Calculated properties

Si2GeC (space group P-4m2) by PET-OMAD-S (machine-learned potential) (remark: doubtful: the cell and its end members may not have kept one structure) → enthalpy of mixing ΔH_mix from the F-43m end members SiC and SiGe 370.2 meV atom⁻¹